Computed values

orthorhombic Sr2Ga2Al (space group Immm, orthorhombic) | r2SCAN | volume per atom: 27.9 Å^3/atom
rhombohedral La2Sc3In2N7 (space group R3m, rhombohedral) | PBEsol | volume per atom: 13.3 Å^3/atom
cubic BeO2 (beryllium peroxide) (space group Pa-3, cubic), biaxial ε∥ = +1%, (001) plane | rMS-RPBEl | volume per atom: 6.8 Å^3/atom
tetragonal Ta2Ti2GeSi (space group P4mm, tetragonal) | r²SCAN+SOC | volume per atom: 15.8 Å^3/atom
BaSbH (space group R3m) | LDA | volume per atom: 28.0 Å^3/atom
orthorhombic Sr3PdAs4 (space group Immm, orthorhombic), biaxial ε∥ = -1.2%, (001) plane | r2SCAN | volume per atom: 26.9 Å^3/atom
NiO2 (space group P63mc) | rVV10 (remark: doubtful: it relaxed to a cell whose proportions differ from the given one's by over 8%) | volume per atom: 10.0 Å^3/atom
tetragonal MgCdGe2P4 (space group I-4, tetragonal) | MS0 | volume per atom: 22.2 Å^3/atom
monoclinic Ge5SSeTe3 (space group Cm, monoclinic), biaxial ε∥ = +2%, (001) plane | LDA | volume per atom: 24.3 Å^3/atom
tetragonal Mg6HgO7 (space group I4/mmm, tetragonal) | PBEsol | volume per atom: 10.4 Å^3/atom
monoclinic Zr2MoTiSi4 (space group Pm, monoclinic) | r2SCAN | volume per atom: 16.0 Å^3/atom
orthorhombic NbCuNi6 (space group Cmmm, orthorhombic), biaxial ε∥ = -2%, (001) plane | PBEsol | volume per atom: 11.0 Å^3/atom